First-principles data

Calculations on gaseous TaCl4(NiPr2) (name: tetrachloro(diisopropylamido)tantalum) with ωB97M-V//ωB97X-D3(BJ) yield a change in the anion's energy on relaxing from the neutral's geometry of -0.25 eV. With ωB97M-V//ωB97X-D3(BJ), we obtain for gaseous SnCl4(PH3) (name: tetrachloro(phosphine)tin) a change in the anion's energy on relaxing from the neutral's geometry (the anion is in loosely held pieces) of -1.24 eV.